orthorhombic NH$_{4}$ScF$_{4}$ [No. 62] | r2SCAN + spin-orbit coupling | valence-band spin-splitting energy 0.00 meV | coefficient α of the SOC-induced valence-band spin splitting 0.00 eV Å | conduction-band spin splitting Δ$_{c}$ 0.00 meV | spin-splitting parameter α of the conduction band 0.00 eV Å
tetragonal In$_{2}$PbF$_{4}$ [No. 139] | r2SCAN + spin-orbit coupling | valence-band spin-splitting energy 0.00 meV | coefficient α of the SOC-induced valence-band spin splitting 0.00 eV Å | conduction-band spin splitting Δ$_{c}$ 0.00 meV | spin-splitting parameter α of the conduction band 0.00 eV Å
orthorhombic Nb$_{5}$O$_{12}$F [No. 51] | r2SCAN + spin-orbit coupling | valence-band spin-splitting energy 0.00 meV | coefficient α of the SOC-induced valence-band spin splitting 0.00 eV Å | conduction-band spin splitting Δ$_{c}$ 0.00 meV | spin-splitting parameter α of the conduction band 0.00 eV Å
monoclinic Rb$_{2}$ThS$_{4}$H$_{2}$ [No. 12] | r2SCAN + spin-orbit coupling | valence-band spin-splitting energy 0.00 meV | coefficient α of the SOC-induced valence-band spin splitting 0.00 eV Å | conduction-band spin splitting Δ$_{c}$ 0.00 meV | spin-splitting parameter α of the conduction band 0.00 eV Å
Cs1 K1 O7 Rb2 V2 [C2/m] | r2SCAN + spin-orbit coupling | valence-band spin-splitting energy 0.00 meV | coefficient α of the SOC-induced valence-band spin splitting 0.00 eV Å | conduction-band spin splitting Δ$_{c}$ 0.00 meV | spin-splitting parameter α of the conduction band 0.00 eV Å
orthorhombic SnBa$_{3}$P$_{4}$ [No. 62] | r2SCAN + spin-orbit coupling | valence-band spin-splitting energy 0.00 meV | coefficient α of the SOC-induced valence-band spin splitting 0.00 eV Å | conduction-band spin splitting Δ$_{c}$ 0.00 meV | spin-splitting parameter α of the conduction band 0.00 eV Å
paranatrolite (Na$_{2}$Al$_{2}$Si$_{3}$O$_{10}$·3H$_{2}$O) | r2SCAN + spin-orbit coupling | valence-band spin-splitting energy 0.00 meV | conduction-band spin splitting Δ$_{c}$ 0.00 meV
tetragonal MgCaSi [No. 129] | r2SCAN + spin-orbit coupling | valence-band spin-splitting energy 0.00 meV | coefficient α of the SOC-induced valence-band spin splitting 0.00 eV Å | conduction-band spin splitting Δ$_{c}$ 0.00 meV | spin-splitting parameter α of the conduction band 0.00 eV Å
triclinic C$_{15}$H$_{16}$N$_{2}$O$_{3}$ [No. 2] | r2SCAN + spin-orbit coupling | valence-band spin-splitting energy 0.00 meV | coefficient α of the SOC-induced valence-band spin splitting 0.00 eV Å | conduction-band spin splitting Δ$_{c}$ 0.00 meV | spin-splitting parameter α of the conduction band 0.00 eV Å
Li2SnI6 [P-31m] | r2SCAN + spin-orbit coupling | valence-band spin-splitting energy 0.00 meV | coefficient α of the SOC-induced valence-band spin splitting 0.00 eV Å | conduction-band spin splitting Δ$_{c}$ 0.00 meV | spin-splitting parameter α of the conduction band 0.00 eV Å
monoclinic Ti$_{6}$Na$_{2}$O$_{13}$ [No. 12] | r2SCAN + spin-orbit coupling | valence-band spin-splitting energy 0.00 meV | coefficient α of the SOC-induced valence-band spin splitting 0.00 eV Å | conduction-band spin splitting Δ$_{c}$ 0.00 meV | spin-splitting parameter α of the conduction band 0.00 eV Å
C11H16Cl3N5Pd [P-1] | r2SCAN + spin-orbit coupling | valence-band spin-splitting energy 0.00 meV | coefficient α of the SOC-induced valence-band spin splitting 0.00 eV Å | conduction-band spin splitting Δ$_{c}$ 0.00 meV | spin-splitting parameter α of the conduction band 0.00 eV Å